Crystal	Symmetry	System	Theory	Result	measured
EuAgTeF	P4/nmm, #129	-	DFT (PBEsol)	Voigt–Reuss–Hill shear modulus 23.73 GPa; polycrystalline Young's modulus (Hill) 62.44 GPa; elastic stiffness constant C11 94.90 GPa; elastic stiffness constant C12 39.43 GPa; elastic stiffness constant C13 45.38 GPa; elastic stiffness constant C33 64.75 GPa	-
Ta4OsFe3	P4/mmm, #123	-	PET-OMat-S (machine-learned potential)	Voigt–Reuss–Hill shear modulus 71.78 GPa; polycrystalline Young's modulus (Hill) 194.6 GPa; elastic stiffness constant C11 326.2 GPa; elastic stiffness constant C12 159.6 GPa; elastic stiffness constant C13 186.8 GPa; elastic stiffness constant C33 304.8 GPa	-
CaYPTe	R3m	-	DFT (LDA)	Voigt–Reuss–Hill shear modulus 43.62 GPa; polycrystalline Young's modulus (Hill) 106.8 GPa; elastic stiffness constant C11 123.3 GPa; elastic stiffness constant C12 31.92 GPa; elastic stiffness constant C13 40.78 GPa; elastic stiffness constant C33 107.7 GPa	-
Ta2W4Mo	R-3m	-	EAM (force field)	Voigt–Reuss–Hill shear modulus 120.9 GPa; polycrystalline Young's modulus (Hill) 313.9 GPa; elastic stiffness constant C11 429.3 GPa; elastic stiffness constant C12 181.3 GPa; elastic stiffness constant C13 172.6 GPa; elastic stiffness constant C33 426.0 GPa	-
Sr3Mg4La	P4/mmm, #123	-	PET-OMat-S (machine-learned potential)	Voigt–Reuss–Hill shear modulus 14.02 GPa; polycrystalline Young's modulus (Hill) 34.56 GPa; elastic stiffness constant C11 31.72 GPa; elastic stiffness constant C12 18.33 GPa; elastic stiffness constant C13 15.69 GPa; elastic stiffness constant C33 31.13 GPa	-
LiInGeS4	I-4, #82	-	PBEsol+D3	Voigt–Reuss–Hill shear modulus 13.73 GPa; polycrystalline Young's modulus (Hill) 35.98 GPa; elastic stiffness constant C11 44.33 GPa; elastic stiffness constant C12 16.90 GPa; elastic stiffness constant C13 31.73 GPa	-
La2Y2PtCu3	Cm	-	MACE-MPA-0 (machine-learned potential)	Voigt–Reuss–Hill shear modulus 16.55 GPa; polycrystalline Young's modulus (Hill) 45.01 GPa; maximum zone-centre vibrational frequency of the computational cell 144.8 1/cm; energy per atom referenced to the Pmm2-ordered phase with 75% unlike pairs 1.487 meV per atom; Hill-averaged Poisson ratio 0.360; aggregate compressional wave velocity VP 3.200 km s⁻¹	-
ScAlO3	P21/m	-	MACE-MPA-0 (machine-learned potential)	Voigt–Reuss–Hill shear modulus 72.16 GPa; polycrystalline Young's modulus (Hill) 184.9 GPa; Hill-averaged Poisson ratio 0.281; aggregate compressional wave velocity VP 8.519 km s⁻¹; speed of sound (shear waves, polycrystal) 4.699 km s⁻¹; Debye temperature from elastic wave velocities 677.4 K	ScAlO3 (perovskite, Pnma): shear modulus 140 GPa (isotropic aggregate), longitudinal speed of sound 10.08 km/s (isotropic aggregate), transverse speed of sound 5.72 km/s (isotropic aggregate value)
CdHg2S2Se	R3m	-	PET-OMAD-S (machine-learned potential)	Voigt–Reuss–Hill shear modulus 13.65 GPa; polycrystalline Young's modulus (Hill) 37.83 GPa; elastic stiffness constant C11 76.48 GPa; elastic stiffness constant C12 48.99 GPa; elastic stiffness constant C13 40.26 GPa; elastic stiffness constant C33 84.97 GPa	-
VSi4	Im-3m, #229	-	MACE-MPA-0 (machine-learned potential)	Voigt–Reuss–Hill shear modulus 51.88 GPa; polycrystalline Young's modulus (Hill) 135.0 GPa; elastic stiffness constant C11 137.8 GPa; elastic stiffness constant C12 100.5 GPa; elastic stiffness constant C44 99.75 GPa; Hill-averaged Poisson ratio 0.301	-
Co8InSiAl6	Fmmm, #69	-	MACE-MPA-0 (machine-learned potential)	Voigt–Reuss–Hill shear modulus 99.93 GPa; polycrystalline Young's modulus (Hill) 253.9 GPa; Hill-averaged Poisson ratio 0.270; aggregate compressional wave velocity VP 6.850 km s⁻¹; speed of sound (shear waves, polycrystal) 3.843 km s⁻¹; Debye temperature from elastic wave velocities 557.6 K	-
CdHg7S5Se3	P3m1, #156	-	SevenNet-0 (machine-learned potential)	Voigt–Reuss–Hill shear modulus 11.70 GPa; polycrystalline Young's modulus (Hill) 32.35 GPa; elastic stiffness constant C11 63.15 GPa; elastic stiffness constant C12 40.09 GPa; elastic stiffness constant C13 33.41 GPa; elastic stiffness constant C33 70.54 GPa	-
Al3Se2S	P3m1, #156	under 3 GPa pressure	PET-OMat-S+D3(BJ) (machine-learned potential)	Voigt–Reuss–Hill shear modulus 26.59 GPa; polycrystalline Young's modulus (Hill) 68.90 GPa; elastic stiffness constant C11 114.0 GPa; elastic stiffness constant C12 40.87 GPa; elastic stiffness constant C13 29.78 GPa; elastic stiffness constant C33 84.58 GPa	-
Ti4AlC2S	P-6m2, #187	-	PET-OMAD-S (machine-learned potential)	Voigt–Reuss–Hill shear modulus 111.1 GPa; polycrystalline Young's modulus (Hill) 266.6 GPa; elastic stiffness constant C11 293.1 GPa; elastic stiffness constant C12 77.66 GPa; elastic stiffness constant C13 81.54 GPa; elastic stiffness constant C33 268.2 GPa	-
BaCa3S4	P4/mmm, #123	keeping the BaSr3S4 lattice	DFT (PBEsol)	Voigt–Reuss–Hill shear modulus 26.34 GPa; polycrystalline Young's modulus (Hill) 62.23 GPa; elastic stiffness constant C11 70.29 GPa; elastic stiffness constant C12 18.66 GPa; elastic stiffness constant C13 14.06 GPa	-
Co2Ni3Cu2Al7	Amm2, #38	-	MACE-MPA-0 (machine-learned potential)	Voigt–Reuss–Hill shear modulus 67.32 GPa; polycrystalline Young's modulus (Hill) 177.8 GPa; Hill-averaged Poisson ratio 0.321; aggregate compressional wave velocity VP 6.541 km s⁻¹; speed of sound (shear waves, polycrystal) 3.360 km s⁻¹; Debye temperature from elastic wave velocities 487.6 K	-